{"compound": "OsRu₂Zr₃B₃(201) surface", "space_group": "Pmma", "method": "r²SCAN", "work function Φ [eV]": 4.18}
{"compound": "AuNi₃La₄", "space_group": "Pmm2", "method": "r²SCAN", "ρ [g/cm^3]": 8.02, "E_compound − E_competing phases [meV per atom]": 22, "cohesive energy of the solid [eV/atom]": 4.54, "Fermi-level density of states [per eV per atom]": 0.80}
{"compound": "Ga4GeAs3", "space_group": "P-43m", "method": "r²SCAN", "net magnetic moment μ [μ_B/atom]": 0.00}
{"compound": "Cu₁₅Pt₈Li(113) surface", "space_group": "Fmmm", "method": "r²SCAN", "remark": "on the LiPt4Cu7 side of (113), O next to Cu, Li and Pt, H to Cu and Pt", "final-state energy for H₂O dissociation onto adjacent sites (r2SCAN) [eV]": -0.95}
{"compound": "AlOI(010) surface", "space_group": "Pca2₁", "method": "r2SCAN+rVV10", "surface energy γ [J m-2]": 0.13}
{"compound": "SrBe2P2", "space_group": "I4/mmm", "method": "HSE", "calculated electronic band gap [eV]": 1.31}
{"compound": "Ti₅Cu₂O₁₁", "space_group": "P1̄", "method": "r2SCAN+U", "modulus of rigidity [GPa]": 36, "Young's modulus [GPa]": 95}
{"compound": "Co₃Fe₂Hf", "space_group": "P3̄m1", "method": "r²SCAN", "ρ [g/cm^3]": 9.99, "E_compound − E_competing phases [meV per atom]": 88, "cohesive energy of the solid [eV/atom]": 5.17, "Fermi-level density of states [per eV per atom]": 0.33}
{"compound": "Ca₂OSe", "space_group": "Pmmm", "method": "r²SCAN", "net magnetic moment μ [μ_B/atom]": 0.00}
{"compound": "Ni₄Fe₂MnTiSb₄(101) surface", "space_group": "P4̄2m", "method": "r²SCAN", "remark": "on the TiFeNi2Sb2 side of (101), N next to Ni and Ti, H to Fe and Ni", "r²SCAN barrier height ΔE‡ for dissociating adsorbed NH₃ [eV]": 0.77, "E_TS for NH₃ dissociation in r2SCAN [eV]": -0.61}
{"compound": "Zn₂GeSiAs₄", "space_group": "I4̄", "method": "HSE06 with spin-orbit coupling", "calculated electronic band gap [eV]": 1.35}
{"compound": "Bi₂Sr₅Te₂", "space_group": "R3̄m", "system": "neutral missing tellurium atom (VTe), Te-rich conditions", "method": "r2SCAN+rVV10", "E_f [eV]": 4.64}